{"compound": "BeCu2SnTe4", "space_group": "I-4", "system": "Ni replacing Cu (site 1 of 2), 1 in 8", "method": "r2SCAN meta-GGA", "net spin magnetic moment per cell [μB]": 1, "largest atomic spin magnetic moment [μB]": 0.774}
{"compound": "Ge2Si", "space_group": "I41/amd", "system": "neutral Ge vacancy, 30-atom cell", "method": "r2SCAN meta-GGA", "mean outward relaxation of the nearest neighbours around the defect [Å]": -0.267, "maximum host-atom displacement Δr_max [Å]": 0.364}
{"compound": "Pd6Cu2Ge", "space_group": "C2/m", "method": "DFT (PBEsol)", "density of states within about 0.2 eV of the Fermi energy [states/eV per atom]": 0.482, "Voigt–Reuss–Hill shear modulus [GPa]": 57.32, "Young's modulus E in the Hill approximation [GPa]": 155.9, "isotropic Poisson ratio (VRH)": 0.360, "longitudinal wave velocity of the polycrystalline aggregate [km/s]": 4.850, "transverse wave speed cT in a polycrystalline solid [km/s]": 2.266}
{"compound": "VTe4", "system": "freestanding sheet", "method": "HISS", "remark": "doubtful: the moment doesn't fit the electron count, so bands are partly filled on this k-mesh", "calculated energy gap between occupied and unoccupied states [eV]": 0.000, "largest atomic spin magnetic moment [μB]": 2.274}
{"compound": "SrRuCuO5", "space_group": "C2/c", "system": "neutral vacant Sr site, 32-atom cell", "method": "HSE06 hybrid DFT", "density of states within about 0.4 eV of the Fermi energy [states/eV per atom]": 0.341}
{"compound": "La2Cr2CSi2", "space_group": "I4/mmm", "method": "r2SCAN meta-GGA", "a-axis length [Å]": 4.015, "c-axis lattice parameter [Å]": 16.38, "volumetric mass density [g cm⁻³]": 5.660, "average nearest-neighbor distance [Å]": 2.293, "minimum nearest-neighbour distance [Å]": 2.008}
{"compound": "V4Mo3", "space_group": "R-3m", "method": "PET-OMAD-S (machine-learned potential)", "lowest optical phonon frequency at Γ (imaginary shown as negative) [cm-1]": 155.4}
{"compound": "(100)-oriented Cr2MnZnF8 surface", "space_group": "C2/m", "system": "6.8 Å film", "method": "r²SCAN+rVV10", "remark": "not the ground state; doubtful: it includes the strain energy of another functional's geometry", "surface energy per unit area [J/m²]": 0.76}